- hydrogen-terminated silicon (110) with one Si-H bond per top-layer atom, etch step (*Si)(*SiH)SiBr2 + HBr(g) → (*SiH)SiBr3 + *SiH (HBr breaking the Si-Si back bond; once the site has reacted with 1 HBr), cell area 1.25 nm²: r2SCAN+rVV10 Si-Br distance at the transition state (a bond that the reaction forms) 2.71 Å, Si-H distance at the transition state (a bond that the reaction forms) 2.57 Å, bromine–hydrogen separation in the transition state for the bond that breaks 1.53 angstrom, TS bond distance of the Si–Si bond cleaved in the reaction 3.86 angstrom